Calculated properties

MnCrAsO6 (P42nm); r2SCAN+U and HSE06; largest longitudinal e 0.16 C/m²; largest longitudinal d 0.5 pC/N; largest shear d 1.0 pC/N; size of hydrostatic d 0.4 pC/N; largest longitudinal g 4.1 mV m/N; largest thickness coupling k2 0.1 %
PrBi2O4Br (P4/mmm), holes; r2SCAN with spin–orbit coupling; Seebeck coefficient at 600 K (doping 1e+18 per cm³) 694 μV/K; Seebeck coefficient at 600 K (doping 1e+19 per cm³) 496 μV/K; Seebeck coefficient at 600 K (doping 1e+20 per cm³) 302 μV/K; Seebeck coefficient at 600 K (doping 1e+21 per cm³) 134 μV/K